Simulation summary

We ran DFT-r2SCAN on a scandium substitutional on titanium (Sc_Ti) in TiSi (titanium monosilicide) in No. 65 (1 out of 16) and found that its density of states within about 0.4 eV of the Fermi level is 0.553 states/eV per atom.
We ran DFT-PBEsol on Cd6 S1 Se1 Te4 in No. 8 and found that its hole mass (harmonic mean over directions) is 0.159 m_e and its energy of mixing from Cd6S5Se and Cd6Te5Se in the Cm structure is 10.82 meV/atom.